According to r²SCAN+rVV10, AgPuH₂Br₈ in No. 2 has an effective mass of electrons (5° from the normal to the a–c plane) of 2.0 m_e, an electron effective mass me* at 5° from a of 2.9 m_e and an electron effective mass along c of 22 m_e.
At the r2SCAN level, Cu2GeSe2S in Cmc21 shows an electron effective mass along c of 0.069 m_e, a conduction-band effective mass along a of 0.13 m_e and a conduction-band effective mass along b of 0.13 m_e.
According to r²SCAN+rVV10, BaSnSiS₄ in No. 11 has a conduction-band effective mass along b of 0.43 m_e, an electron effective mass me* at 5° from a of 0.47 m_e and a me* (5° from c*) of 0.60 m_e.
At the r2SCAN level, KUO₃Br in No. 63 shows an electron effective mass along c of 6.6 m_e.
According to r2SCAN, Li₄SnO₄ in No. 63 has a conduction-band effective mass along a of 0.53 m_e, a conduction-band effective mass along b of 0.55 m_e and an electron effective mass along c of 0.58 m_e.
According to r²SCAN+rVV10, C₈H₂Cl₅N in No. 11 has a conduction-band effective mass at 3° from the c axis of 1.8 m_e, a conduction-band effective mass along b of 3.7 m_e and an effective electron mass at 3° to the a* axis of 6.4 m_e.
According to r²SCAN+U, YBi₃Cr₄O₁₂ in No. 6 has a conduction-band effective mass along b of 1.1 m_e, an electron effective mass along an axis tilted 5 degrees from [10−1] of 1.3 m_e and an electron effective mass along an axis tilted 7 degrees from [101] of 1.7 m_e.
According to r²SCAN+rVV10, K₂TlIrBr₆ in No. 148 has an electron eff. mass (ab plane) of 0.51 m_e and an electron effective mass along c of 0.85 m_e.
According to r2SCAN, CuGeO₃ (copper metagermanate) in No. 148 has an electron eff. mass (ab plane) of 9.0 m_e and an electron effective mass along c of 7.0 m_e.
At the r²SCAN+rVV10 level, Sn₃WO₆ in No. 15 shows a conduction-band effective mass at 17° from the c axis of 1.2 m_e, a conduction-band effective mass along b of 1.6 m_e and an effective electron mass at 17° to the a* axis of 2.0 m_e.
According to r²SCAN+rVV10, CsKMoSe₄ in No. 11 has a conduction-band effective mass along b of 1.0 m_e, a me* (11° from c*) of 4.2 m_e and an electron effective mass me* at 11° from a of 5.0 m_e.
At the r2SCAN level, AgCu₂PS₄ in No. 121 shows an electron eff. mass (ab plane) of 0.28 m_e and an electron effective mass along c of 0.26 m_e.
At the r2SCAN level, SrEuCu₂S₂F₂ in No. 99 shows an electron eff. mass (ab plane) of 0.32 m_e and an electron effective mass along c of 0.45 m_e.
At the r²SCAN+rVV10 level, C₂₂H₁₃BrO₃ in No. 2 shows an electron effective mass me* at 8° from a of 4.3 m_e, a me* (15° from c*) of 18 m_e and an effective mass of electrons at an angle of 19° to the crystallographic b axis of 46 m_e.
According to r²SCAN+rVV10, NpIBrF in R3m has an electron eff. mass (ab plane) of 35 m_e.
According to r2SCAN, CuAlF₅ in No. 71 has an electron effective mass along c of 9.9 m_e, a conduction-band effective mass along b of 13 m_e and a conduction-band effective mass along a of 30 m_e.
According to r²SCAN+rVV10, Cs₄CdP₂ in No. 166 has an electron eff. mass (ab plane) of 0.33 m_e and an electron effective mass along c of 0.29 m_e.
According to r2SCAN, 6H-Ba₄Sb₂O₉ has an electron eff. mass (ab plane) of 0.49 m_e and an electron effective mass along c of 0.34 m_e.
At the r2SCAN level, ScNb(PO4)2(SO4) in Cc shows an electron effective mass along c of 2.6 m_e and a conduction-band effective mass along b of 4.1 m_e.
At the r²SCAN+rVV10 level, K₂PrErS₄ in No. 10 shows a conduction-band effective mass along b of 0.47 m_e, an effective electron mass at 7° to the a* axis of 0.56 m_e and a conduction-band effective mass at 7° from the c axis of 0.81 m_e.
At the r²SCAN+rVV10 level, LaInTe₂ in No. 38 shows a conduction-band effective mass along a of 0.068 m_e, a conduction-band effective mass along b of 0.29 m_e and an electron effective mass along c of 2.6 m_e.
At the r²SCAN+U level, Ba4FeNbO8 in P21/c shows a conduction-band effective mass along b of 1.8 m_e and an electron effective mass me* at 2° from a of 26 m_e.
At the r2SCAN level, La₂Zr₂O₇ (lanthanum zirconium oxide) in No. 12 shows a conduction-band effective mass along b of 0.54 m_e, a me* (10° from c*) of 0.55 m_e and an electron effective mass me* at 10° from a of 0.59 m_e.
According to r²SCAN+U, LiMnAsO₄ (lithium manganese arsenate) in No. 62 has an electron effective mass along c of 0.46 m_e, a conduction-band effective mass along a of 0.48 m_e and a conduction-band effective mass along b of 0.49 m_e.
According to r²SCAN+U+rVV10, NaMnInCl6 in P42nm has an electron eff. mass (ab plane) of 0.59 m_e and an electron effective mass along c of 0.83 m_e.
At the r²SCAN+rVV10 level, RbKMnS₃ in No. 2 shows a me* (6° from c*) of 1.8 m_e, an electron effective mass me* at 13° from a of 3.8 m_e and an effective mass of electrons (14° from the normal to the a–c plane) of 7.0 m_e.
According to r²SCAN+rVV10, CsZnPS₄ in No. 11 has a conduction-band effective mass along b of 0.90 m_e, a conduction-band effective mass at 10° from the c axis of 1.9 m_e and an effective electron mass at 10° to the a* axis of 5.5 m_e.
At the r²SCAN+rVV10 level, Mg₂In₂Se₅ in No. 164 shows an electron eff. mass (ab plane) of 0.15 m_e and an electron effective mass along c of 0.17 m_e.
According to r²SCAN+rVV10, CmHCl₂ in No. 160 has an electron eff. mass (ab plane) of 8.3 m_e.
At the r²SCAN+rVV10 level, C₂₂H₁₈Cl₂N₂Pd in No. 2 shows an electron effective mass along an axis tilted 3 degrees from [1−10] of 7.8 m_e, an electron effective mass along an axis tilted 10 degrees from [101] of 20 m_e and an electron effective mass along an axis tilted 9 degrees from [11−1] of 31 m_e.
At the r2SCAN level, Li2CuPa2S6 in C2/m shows an electron effective mass me* at 6° from a of 4.5 m_e, a me* (6° from c*) of 10 m_e and a conduction-band effective mass along b of 16 m_e.
According to r²SCAN+rVV10, Cs₂MnZrS₄ in No. 70 has a conduction-band effective mass along a of 1.0 m_e and an electron effective mass along c of 16 m_e.